{"formula": "amorphous In-Ga-Zn oxide (In:Ga:Zn = 2:1:1)", "case": "O atom (bonded to 2 In and 1 Ga at 1.85 to 2.09 Å), defect-free, quenched sample 7", "xc": "LAK on r2SCAN geometries", "remark": "such values missed their lab check; a learned potential made the glass", "nuclear quadrupole coupling constant C_Q of ¹⁷O [MHz]": 4.31}
{"formula": "amorphous indium gallium zinc oxide with an atomic ratio of In:Ga:Zn = 4:2:3", "case": "O atom (bonded to 1 Ga and 3 Zn at 1.86 to 2.15 Å), sample 4, generated by quenching, no defect introduced", "xc": "r2SCAN with semicore states", "remark": "such values missed their lab check; a learned potential made the glass; the sign means little, as η is near 1", "nuclear quadrupole coupling constant C_Q of ¹⁷O [MHz]": 2.10}
{"formula": "a-InGaZnO4 cooled at a rate of 270 × 10¹² K/s", "case": "O atom (bonded to 1 In, 1 Ga and 1 Zn; 2.68 Å from the defect) at an O vacancy holding two H (charge 0; as two H on metals; the missing O was bonded to 2 Ga and 1 Zn; nearest metals Zn at 1.8 Å, Ga at 2.0 Å, Ga at 2.2 Å, In at 3.6 Å and Zn at 3.7 Å)", "xc": "LAK on r2SCAN geometries", "remark": "such values missed their lab check; a learned potential made the glass; includes a lasting rearrangement of the glass", "nuclear quadrupole coupling constant C_Q of ¹⁷O [MHz]": 4.33}
{"formula": "amorphous indium gallium zinc oxide with an atomic ratio of In:Ga:Zn = 2:1:3", "case": "O atom (neighbours Zn at 2.10 Å (which has 5 O), In at 2.20 Å (5 O), In at 2.27 Å (5 O), In at 2.33 Å (6 O); 2.66 Å from the defect) at an O vacancy (charge +2; the missing O was bonded to 2 In and 2 Zn; nearest metals Zn at 2.5 Å, Zn at 2.5 Å, In at 2.5 Å, In at 3.0 Å and Zn at 3.1 Å)", "xc": "LAK on r2SCAN geometries", "remark": "such values missed their lab check; a learned potential made the glass; the sign means little, as η is near 1", "nuclear quadrupole coupling constant C_Q of ¹⁷O [MHz]": 1.79, "electric-field-gradient (EFG) asymmetry η": 0.74}